Calculated properties

Formula	Symmetry	System	Theory	Remark	Calculated band gap [eV]
Ta5Sb	P-62m	-	AM05	-	0.00
PbSnTe2	P4/mmm	-2.25% (001) biaxial strain, out-of-plane dimension fixed	N12-SX	-	0.20
C5H11NO2	P21/c	pressure: 2 GPa	MGGAC	-	6.86
HfNbO4	I-4m2	-	SCAN	-	0.00
NiPd2Sn4	Cm	-4.5% biaxial strain in the (010) plane	LDA	-	0.00
Hg3Zn5S6Se2	P3m1	-	HSE06	-	0.76
B2PAs	I-42d	-	GLLB-SC	-	1.73
Hf2CoIn	P4/mmm	spins alternating (110) planes	HSE06	-	0.00
MgHgGe2P4	I-4	uniaxial [001] strain of -2.4%	PBEsol+D3	-	1.07
PdSiSe3	C2/m	uniaxial [100] strain of -1%	HSE06	-	1.82
C10H6Se2	P-1	+2% (001) biaxial strain, out-of-plane dimension fixed	r2SCAN+D3(BJ)	-	2.43
Sb3Ga2P2As3	Cm	-	HSE06	-	0.00
Zr2RuPt3Si4	P-4m2	at 5 GPa	PBEsol	-	0.00
MgLa2SiO6	R-3	-	HSE06	-	5.60
MnPtO4	C2/m	-	PBE0	-	2.93
Nb3Mo2CrC2N4	Cm	-	HSE06	-	0.00
Mg4SSe2Te	I-42m	-	PBEsol+D3(BJ)	-	2.36
La2Cu4GeSb3	P-4m2	-	PBEsol	-	0.00
WTiSe4	Cmmm	-	HSE06	-	0.00
Ir3Co2	I4/mmm	-	PBEsol	-	0.00
WV2O6	P42/mnm	+1.5% uniaxial strain along [100]	HSE06	doubtful	1.38
U2TlSe6	Immm	+1.2% biaxial strain in the (001) plane	HSE06	-	0.00
RbCoBiCl6	P312	spin-polarized, FM	vdW-DF	doubtful: it relaxed to a cell whose proportions differ from the given one's by over 8%	0.00
stillwellite-type PbBPO5	-	(10-10) in-plane biaxial strain of -1.2%	PBEsol	-	4.35